First-principles data

Sr₆GaRu₂O₁₂ (space group C2/m)
functional: DFT-r2SCAN
mean atoms-in-molecules (AIM) charge on Sr: 1.60 e
mean atoms-in-molecules (AIM) charge on Ga: 2.00 e
mean atoms-in-molecules (AIM) charge on Ru: 1.96 e
mean atoms-in-molecules (AIM) charge on O: -1.29 e

LaY₂Sb₂ (space group P4/mbm)
functional: r2SCAN+rVV10
logarithmic volume derivative of the magnetic moment: 1.15
B: 62.5 GPa